Calculated properties

BiTi2ScO6 in R3, #146
functional: SevenNet-0 (machine-learned potential)
remark: doubtful: it relaxed to a cell whose proportions differ from the given one's by over 8%
bulk modulus B0: 138 GPa

Ba2HfPbO6 in P4/mmm
functional: SevenNet-0 (machine-learned potential)
bulk modulus B0: 122 GPa

Cu in Fm-3m
functional: PBE+D3(BJ)
bulk modulus B0: 165 GPa
experiment: bulk modulus 133 GPa (typical textbook value)

Zn3Ta in Pm-3m, #221
functional: PET-OMAD-S (machine-learned potential)
bulk modulus B0: 127 GPa

Sn3Zr3N8 in R-3m, #166
functional: DFT (PBEsol)
bulk modulus B0: 194 GPa

barium disulfide in C2/c, #15
functional: r²SCAN+D4
bulk modulus B0: 39 GPa

HgSn2SeTe2 in P-3m1, #164
functional: PET-OMAD-S (machine-learned potential)
bulk modulus B0: 50 GPa

SnBrI in P3m1, #156
functional: rev-vdW-DF2
bulk modulus B0: 15 GPa